Computed values

r²SCAN+U run on DyFeO3 orthoferrite finished: average Bader charge of Dy = 2.20 e, average Bader charge of Fe = 1.89 e, average Bader charge of O = -1.36 e